Q: What does DFT-HSE06 give for Ba5Ga2Al3Sn (P-6m2)?
A: The density of electronic states g(E) within roughly 0.4 eV on either side of the Fermi level is 0.301 states/eV per atom, the modulus of rigidity (Hill average) is 24.30 GPa, the VRH-averaged elastic modulus E is 58.52 GPa, the elastic stiffness constant C11 is 67.58 GPa, the elastic stiffness constant C12 is 15.60 GPa and the elastic stiffness constant C13 is 16.01 GPa.

Task: estimate the optPBE-vdW result for trigonal HfTi9Ge6 (P312).
Answer: density of electronic states g(E) within roughly 0.4 eV on either side of the Fermi level 0.779 states/eV per atom

Task: estimate the DFT-r2SCAN result for a Nb-for-Ti substitution in orthorhombic Ti2OF5 (Imm2) (1 of 8 replaced).
Answer: density of electronic states g(E) within roughly 0.4 eV on either side of the Fermi level 0.330 states/eV per atom, spin polarization near EF 93.99 %, net spin magnetisation per cell 5 Bohr magnetons and maximum local spin moment 0.615 Bohr magnetons

Q: What does DFT-HSE06 give for a Ba-for-La substitution in orthorhombic La2ScIr4Ga3 (C222) (1 of 6 replaced)?
A: The density of electronic states g(E) within roughly 0.4 eV on either side of the Fermi level is 0.409 states/eV per atom.

Task: estimate the optB88-vdW result for Pb substituting for Ta in 2H-TaSe2 (P63/mmc) (25% Pb).
Answer: density of electronic states g(E) within roughly 0.4 eV on either side of the Fermi level 0.704 states/eV per atom

Q: What does DFT-HSE06 give for Ag substituting for Pd (site 2 of 3) in Ba2Pd4As3Bi (C222) (1 in 12)?
A: The density of electronic states g(E) within roughly 0.4 eV on either side of the Fermi level is 0.411 states/eV per atom.

Q: What does r²SCAN+SOC give for a Hg-for-Mg substitution in tetragonal MgLa2Cu4Si3 (P-4m2) (1 of 4 replaced)?
A: The density of electronic states g(E) within roughly 0.4 eV on either side of the Fermi level is 0.413 states/eV per atom.

Task: estimate the DFT-PBEsol result for Nb2AlC MAX phase.
Answer: density of electronic states g(E) within roughly 0.4 eV on either side of the Fermi level 0.369 states/eV per atom